Computed values

formula & symmetry & method & remark & E_form [eV per atom] \\
\hline
WTi₃Se₈ & P-6m2, hexagonal & vdW-DF2 & - & -0.84 \\
SrPdGe₃ & I4mm, tetragonal & DFT-LDA & - & -0.63 \\
IrCo6Pt & P-6m2 & MACE-MPA-0 (machine-learned potential) & - & -0.03 \\
FeAu₂Ag₆ & C2/m, monoclinic & r2SCAN meta-GGA & - & 0.05 \\
Hf₃Se₅Te & R3, rhombohedral & r2SCAN+rVV10 & doubtful: it includes the strain energy of another functional's geometry & -1.45 \\
AlTa2W5 & Pm & MACE-MPA-0 (machine-learned potential) & - & -0.01 \\
Hf₃S₄SeTe & P3m1, trigonal & LAK & doubtful: it includes the strain energy of another functional's geometry & -1.59 \\
In4SnSe8 & R3m & DFT-LDA & doubtful: it includes the strain energy of another functional's geometry & -0.46 \\
Mg₂SSe & Fmmm, orthorhombic & rSCAN & doubtful: it includes the strain energy of another functional's geometry & -1.56 \\
Nb₂GeAs₃ & P-4m2, tetragonal & SG4 & - & -0.52 \\
Ba₃Al₂In₄ & C2/m, monoclinic & AM05 & doubtful: it includes the strain energy of another functional's geometry & -0.41 \\
Hf₅Mo₄ & P-3m1, trigonal & HSE06 hybrid DFT & - & 0.02 \\
Hf₂WC₂N & Imm2, orthorhombic & PET-MAD-S 1.6 (machine-learned potential) & - & -0.95 \\
Sr₄Al₆O₁₂Te & I-43m, cubic & r2SCAN meta-GGA & - & -3.28 \\
W₂Mo₃N₅ & P-6m2, hexagonal & PET-OMat-S (machine-learned potential) & - & -0.33 \\
ZrTiVTe₆ & Cm, monoclinic & HSE06+D3(BJ) & not the ground state & -0.77 \\